Compound	Space group	Case	Functional	Remark	Result
CH3C(CH3)C(CH3)CH3 adsorbed on Ru(10-11)	-	-	rev-vdW-DF2	-	ΔZPVE on adsorption -0.04 eV; sum of net atomic Bader charges over the adsorbate -0.17 e; ΔΦ upon adsorption (1 adsorbate per 0.93 nm²) -1.13 eV; harmonic ν_max of the adsorbate 3034 cm⁻¹
single H substituting for one O in amorphous Ga–Zn oxide of composition Ga:Zn = 5:1	-	-	hybrid DFT (HSE06)	a learned potential made the glass; not checked against measurements	standard deviation over vacancy sites of the energy change per H on trapping H from H₂ gas, charge 0 for the empty and +1 for the filled vacancy, Fermi level at the conduction band minimum (CBM) 0.46 eV; standard deviation over vacancy sites of the energy change per H on trapping H from H₂ gas, charge +2 for the empty and +1 for the filled vacancy, Fermi level at the conduction band minimum (CBM) 0.62 eV
a-WO₃ with 4.1 OH/nm² (W native oxide model)	-	pyridine adsorbed, 1.46 nm² of surface per supercell	optB88-vdW//r2SCAN+rVV10	not checked against measurements; one patch of a glass that a learned potential made	energy of molecular adsorption, with negative values meaning bound -1.28 eV
low-density amorphous InGaZnO₄ (5.53 g/cm³)	-	O atom (neighbours Ga at 1.77 Å (which has 3 O), In at 2.18 Å (5 O), In at 2.21 Å (5 O); 2.66 Å from the defect) at an O vacancy (charge +2; the missing O was bonded to 1 In, 1 Ga and 2 Zn; nearest metals Ga at 2.4 Å, In at 2.5 Å, Zn at 2.5 Å, Zn at 2.8 Å and Ga at 3.2 Å)	DFT (r2SCAN)	not checked against measurements; a learned potential made the glass; without the cell's charged background, about 0.2 eV higher per unit of positive charge; with the core hole its sign may differ	initial-state O 1s binding energy relative to the average for oxygen in the defect-free film 0.50 eV; O 1s binding energy shift in the initial-state approximation, relative to the same atom without the defect 1.01 eV
a bilayer of α-In2Se3 (fourfold side down) on α-In2Se3 (fourfold side up) sliding from AcBbA BaAcB to AcBbA CbBaC stacking	-	sites lettered from the bottom, anions in capitals	optB86b-vdW	not checked against measurements; sensitive to the choice of valence shells; a change to the β form may be easier than sliding	sliding barrier (out of AcBbA CbBaC stacking) 26.43 meV per unit cell; sliding barrier per area (out of AcBbA CbBaC stacking) 1.863 meV/Å²; sliding barrier (out of AcBbA BaAcB stacking) 16.56 meV per unit cell
gaseous TeMeBr	-	name: bromo(methyl)tellurium	CCSD(T)//ωB97X-D3(BJ)	not checked against measurements	ionization energy without geometry relaxation 8.26 eV; adiabatic IP 8.24 eV; vertical electron affinity 0.50 eV; EA_ad 1.58 eV; vertical photodetachment energy of the anion 2.38 eV
CH₃NHC adsorbed on Si-terminated MnP-type RhSi(011) (axes b < a < c)	-	-	optB88-vdW//rev-vdW-DF2	the same calculation in rev-vdW-DF2 missed its lab check	formation energy relative to CH₄(g), NH₃(g) and H₂(g) 2.56 eV
the gas-phase reaction Al(hfac)Cl2 → Al(CF3)Cl2 + CF3C(O)CHCO	-	hfac: hexafluoroacetylacetonate	r2SCAN-D4//PBE0-D3(BJ)	not checked against measurements	ΔHr(T = 298 K) 356.2 kJ mol⁻¹
the gas-phase reaction Hf(CH3O)3Cp + HOSiH2OSiH2OH → Hf(OSiH2OSiH2OH)(CH3O)3 + CpH	-	second reactant: a molecular model of a pair of neighbouring silanols; surface modeled: silica	PW6B95-D3(BJ)//ωB97X-D3(BJ)	not checked against measurements; a proton relay through the neighboring OH wasn't searched, and can be far lower; another of the model's groups binds in the highest saddle, which may lie too low	activation enthalpy ΔH‡ at 298 K for the singlet pathway from isolated reactants -5.6 kJ mol⁻¹
H loss from Si₃H₈* to give SiH₃SiH₂SiH₂* and H* on the Si-terminated (111) facet of CoSi₂ already carrying 16.1 Si adatoms per nm²	-	slab area 1.12 × 10⁻¹⁴ cm² per cell	harmonic transition-state theory on RPBE//rev-vdW-DF2	-	base-10 logarithm of the per-site reverse rate constant in s⁻¹ at 300 °C and unit coverages 0.4; log10 of the probability of reaction per surface impingement from the gas at 300 °C -12.7
dissociation of adsorbed SiCl₃I into SiCl₂I* and Cl* on Si-terminated NiSi₂(111)	-	-	harmonic transition-state theory on RPBE//rev-vdW-DF2	-	base-10 logarithm of the per-site reverse rate constant in s⁻¹ at 300 °C and unit coverages -3.4; log10 of the probability of reaction per surface impingement from the gas at 300 °C -15.0
ZrO₂	Pca2₁	rhodium at the zirconium position	DD-RSH-CAM	-	Rh–O nearest-neighbour bond length for charge +3 1.89 Å; Rh dopant offset from the lattice site at q = +3 0.21 Å; Rh–O nearest-neighbour bond length for charge +2 1.86 Å; Rh dopant offset from the lattice site at q = +2 0.39 Å; Rh–O nearest-neighbour bond length for charge +1 1.86 Å; Rh dopant offset from the lattice site at q = +1 0.35 Å
the reaction Mo(NH2)I3* → Mo(HI)(NH)I2* on Mo/N-terminated β-Mo2N(001)	-	-	optB88-vdW//rev-vdW-DF2	this method puts whole depositions too far uphill; the program warned about an electronic state; close to its periodic image, so may depend on the cell's size; a bond is so stretched that an adsorbate may be little more than its pieces	reaction energy E_rxn, non-interacting separate adsorbates 2.13 eV
bare NiAl(110)	-	surface Al atom (bonded to 6 Ni and 3 Al, and to N of the adsorbate; 0.2 Å above the adsorbate-free surface's top heavy atom) beside intact adsorbed SiH3(NEt2), coverage 1.08 per nm²	r2SCAN+rVV10	-	smallest bond length d(Al–Ni) 2.41 Å; largest bond length d(Al–Ni) 2.65 Å; minimum Al–Al bond length 2.90 Å; largest bonded Al–Al distance 2.96 Å; aluminum–nitrogen bond distance to the adsorbate 2.16 Å
Si(100) (2×1) reconstructed surface with every dimer atom capped by one H	-	reaction Hf(MeCp)2Me(OMe) → Hf(MeCp)2(OMe)* + Me* (opening one of the surface's Si-Si bonds; Hf(MeCp)2Me(OMe) = methoxo(methyl)bis(methylcyclopentadienyl)hafnium), 10 Pa gas pressure, 1.18 nm² cell	transition-state theory on rev-vdW-DF2//r2SCAN+rVV10	this method missed its lab check on sticking probabilities; from a constrained structure, not a true saddle; the product can fall back, so it assumes a further step that takes 1 s; with estimated vibrations	lg(r_net / s⁻¹) per site, competing pathways excluded, T = 150 °C -10.8; lg(r_net / s⁻¹) per site, competing pathways excluded, T = 250 °C -9.6; lg(r_net / s⁻¹) per site, competing pathways excluded, T = 350 °C -10.3; lg(r_net / s⁻¹) per site, competing pathways excluded, T = 450 °C -10.9
clean Mo(110)	-	reaction Mo(CO)6 → Mo(CO)5* + CO* at a full inhibitor layer of butylphosphonic acid (bound by BuPO3H2 → PC4H10O3* + ½ H2; 5.9 per nm²), 1.54 nm² of surface per supercell	optB88-vdW//r2SCAN+rVV10	not checked against measurements; a surface atom is drawn up, over an unknown barrier; from a constrained structure, not a true saddle; its electronic state is in doubt; the inhibitors move aside, over an unknown barrier	activation energy Ea referenced to the adsorbed state 7.50 eV
S segregant at the Σ11 (113)[11̄0] STGB in fcc Rh	-	solute concentration at the boundary of 1 atom/0.84 nm²	RPBE	only its sign in r2SCAN was checked against measurements	Rice-Wang strengthening energy per solute atom (positive = strengthening, negative = embrittling), solute in its most stable site on either fracture surface -2.79 eV
Sc₄NCl₆	Pbam	after r2SCAN structural relaxation, unit cell with c < a < b	LAK + Boltzmann transport with a constant mean free path	not checked against measurements	transverse ordinary magnetoresistance Δρ/ρ0 (three-axis mean, B × mean free path = 100 T·nm) 1.0 %; transverse ordinary magnetoresistance Δρ/ρ0 (three-axis mean, B × mean free path = 1000 T·nm) 39 %; orbital contribution to the longitudinal magnetoresistance at Bλ = 100 T nm, averaged over x, y and z 1.2 %; orbital contribution to the longitudinal magnetoresistance at Bλ = 1000 T nm, averaged over x, y and z 50 %
Mg_i in amorphous Zr₂Al₂O₇	-	charge q = +2, average of all cells	PBEsol on r2SCAN geometries	not checked against measurements; a learned potential made the glass	migration barrier over 10 Å from the lowest-energy site 2.46 eV
the gas-phase dissociation HfCp(OMe)2⁺ → Hf(OMe)2⁺ + Cp	-	-	ωB97M-V//ωB97X-D3(BJ)	not checked against measurements	energy of dissociation at 0 K 4.81 eV
α-cristobalite SiO2(101) with 4.9 single silanols per nm²	-	C atom (in C10H24N3W; bonded to 3 H and N; one of 2 alike) of the adsorbed product of the step O-H* + W(NtBu)2(NMe2)2 → O-W(NtBu)2(NMe2)* + HNMe2, coverage 0.61 per nm²	r2SCAN ΔSCF on r2SCAN+rVV10 geometries	its lab check passed, but had no case like this; the product may have lower forms	C 1s binding energy (referenced to the vacuum level of the adsorbate-free surface, calibrated to one measured line) 291.23 eV
interstitial O in a metal/insulator/metal stack of amorphous Al₂O₃ between Mo(110) electrodes, with 6.2 more O per nm²	-	within the electrode, d = 3.3 Å from interface 1, 8.9×10¹³ cm^-2	LAK	one site in one model; not checked against measurements	defect formation energy at the electrode Fermi level, referenced to O₂ molecules -1.03 eV
fluorite AuAl2(110) roughened by 0.5 monolayer of its own atoms on random lattice sites	-	averaged over 2 configurations, surface cell area 153 Å²	PBEsol + SOC + Boltzmann transport	the same calculation in r2SCAN missed its lab check on pure metals; the bare face reconstructs in this cell	diffusivity of surface scattering, 1 - p (0 if perfectly specular) 0.813; one surface's contribution to (ρ − ρ0)d in a thick film, averaged over all current directions 16.21 μΩ cm nm; surface-scattering contribution to the resistivity–thickness product per surface, thick-film limit, current along [11̄0] 18.34 μΩ cm nm; surface-scattering contribution to the resistivity–thickness product per surface, thick-film limit, current along [001] 14.07 μΩ cm nm
gaseous CoHCl(CO)2(NO)	-	-	r2SCAN-D4//ωB97X-D3(BJ)	spin-contaminated	E(triplet) − E(singlet) 84.4 kJ mol⁻¹